formula & space group & system & method & remark & isotropic ¹⁹³Ir hyperfine coupling a [MHz] \\
\hline
wurtzite GaN & P63mc & interstitial Ir, charge 0, spin 1/2, about Cs symmetry, nucleus: Ir with 3 N at 1.99 to 2.44 Å and 5 Ga at 2.21 to 2.58 Å, part of the defect and with the most spin & DD-PBE0 on HSE06 geometries & transition-metal guests' couplings missed their lab check; much of the isotropic part may be the PAW potential's error; the PAW potential made test molecules' isotropic parts too large; the orbital term is left out, and may be large; the isotropic part lacks core polarization & -57.5 \\